Q: What does derived from DFT (r2SCAN) give for PtS (space group I4/mmm)?
A: The starting DFT (r2SCAN) gap for G0W0 is 0.31 eV.

Q: What does derived from DFT (r2SCAN) give for Na8CdIn6TiS16 (space group P2/m) (start: r²SCAN)?
A: The starting DFT (r2SCAN) gap for G0W0 is 0.93 eV.

Task: estimate the DFT (r2SCAN) result for hematite (Fe2O3) (start: r²SCAN).
Answer: starting DFT (r2SCAN) gap for G0W0 1.55 eV

Task: estimate the derived from DFT (r2SCAN) result for LiLu(NO3)4 (space group I-4) (start: r²SCAN).
Answer: starting DFT (r2SCAN) gap for G0W0 4.21 eV

Q: What does derived from DFT (r2SCAN) give for Na21CaZr12O35(NO2) (space group Pm) (start: r²SCAN)?
A: The starting DFT (r2SCAN) gap for G0W0 is 2.88 eV.

Q: What does derived from DFT (r2SCAN) give for Cs2AgW(SH)S4 (space group Pmm2)?
A: The starting DFT (r2SCAN) gap for G0W0 is 0.78 eV.

Task: estimate the DFT (r2SCAN) result for Ni3O4 (space group Cmmm) (start: r²SCAN).
Answer: starting DFT (r2SCAN) gap for G0W0 0.72 eV

Task: estimate the derived from DFT (r2SCAN) result for AlTaO4 (space group C2/m).
Answer: starting DFT (r2SCAN) gap for G0W0 4.64 eV

Task: estimate the derived from DFT (r2SCAN) result for RaAu2SnS4 (space group Pban) (start: r²SCAN).
Answer: starting DFT (r2SCAN) gap for G0W0 1.96 eV

Q: What does derived from DFT (r2SCAN) give for RbNa(NO3)2 (space group I-42d)?
A: The starting DFT (r2SCAN) gap for G0W0 is 3.95 eV.

Task: estimate the derived from DFT (r2SCAN) result for Rb3AsTeSeS2 (space group P2_1/c) (start: r²SCAN).
Answer: starting DFT (r2SCAN) gap for G0W0 1.89 eV

Task: estimate the derived from DFT (r2SCAN) result for K3Ti3N5 (space group Cmc2_1) (start: r²SCAN).
Answer: starting DFT (r2SCAN) gap for G0W0 2.13 eV

Task: estimate the derived from DFT (r2SCAN) result for Rb3AsTeS3 (space group Pnma) (start: r²SCAN).
Answer: starting DFT (r2SCAN) gap for G0W0 2.07 eV

Task: estimate the DFT (r2SCAN) result for MgOs2O6 (space group P42/mnm) (start: r²SCAN).
Answer: starting DFT (r2SCAN) gap for G0W0 0.42 eV

Q: What does derived from DFT (r2SCAN) give for CsTaS4 (space group P2_1)?
A: The starting DFT (r2SCAN) gap for G0W0 is 1.13 eV.

Task: estimate the derived from DFT (r2SCAN) result for Li6BeV3O3H6F23 (space group R3) (start: r²SCAN).
Answer: starting DFT (r2SCAN) gap for G0W0 3.93 eV

Task: estimate the DFT (r2SCAN) result for spinel MnFe2O4 (space group Fd-3m) (start: r²SCAN).
Answer: starting DFT (r2SCAN) gap for G0W0 0.18 eV

Task: estimate the derived from DFT (r2SCAN) result for Na10CaIn8TiS20 (space group P2/m) (start: r²SCAN).
Answer: starting DFT (r2SCAN) gap for G0W0 0.96 eV

Task: estimate the derived from DFT (r2SCAN) result for CsBaSi2NH6F22 (space group P1).
Answer: starting DFT (r2SCAN) gap for G0W0 4.72 eV

Task: estimate the derived from DFT (r2SCAN) result for PmS2 (space group P2_1/c) (remark: 4f levels left out).
Answer: starting DFT (r2SCAN) gap for G0W0 0.63 eV

Task: estimate the derived from DFT (r2SCAN) result for Rb3Al2(NO2)F10 (space group Pmm2).
Answer: starting DFT (r2SCAN) gap for G0W0 2.03 eV

Q: What does DFT (r2SCAN) give for Cu2Mg3O5 (space group C2/m) (start: r²SCAN)?
A: The starting DFT (r2SCAN) gap for G0W0 is 1.44 eV.

Task: estimate the derived from DFT (r2SCAN) result for K4Ti2NH2OF15 (space group P1).
Answer: starting DFT (r2SCAN) gap for G0W0 3.22 eV

Q: What does DFT (r2SCAN) give for BaSr3Bi2Fe2O12 (space group P1) (start: r²SCAN)?
A: The starting DFT (r2SCAN) gap for G0W0 is 0.53 eV.

Q: What does DFT (r2SCAN) give for VB2O4 (space group P2_1) (start: r²SCAN)?
A: The starting DFT (r2SCAN) gap for G0W0 is 2.41 eV.

Q: What does derived from DFT (r2SCAN) give for ZnGe2(NH3)2(CH3)2SeS3 (space group P1)?
A: The starting DFT (r2SCAN) gap for G0W0 is 2.43 eV.

Q: What does derived from DFT (r2SCAN) give for Rb4Ti2NH2OF15 (space group P1) (start: r²SCAN)?
A: The starting DFT (r2SCAN) gap for G0W0 is 2.99 eV.

Q: What does derived from DFT (r2SCAN) give for K3Ti2NH3OF15 (space group P1)?
A: The starting DFT (r2SCAN) gap for G0W0 is 2.19 eV.

Task: estimate the derived from DFT (r2SCAN) result for Ba3In2F12 (space group P4/mbm) (start: r²SCAN).
Answer: starting DFT (r2SCAN) gap for G0W0 5.66 eV

Task: estimate the DFT (r2SCAN) result for SrBiCdFeO6 (space group P2_1) (start: r²SCAN).
Answer: starting DFT (r2SCAN) gap for G0W0 0.75 eV

Task: estimate the derived from DFT (r2SCAN) result for Cs4Ag2WSiS8 (space group C2) (start: r²SCAN).
Answer: starting DFT (r2SCAN) gap for G0W0 1.43 eV